At the SevenNet-l3i5 (machine-learned potential) level, CdHfO3 [R-3] (at 6 GPa) shows a mean atomic volume of 13 Å^3/atom.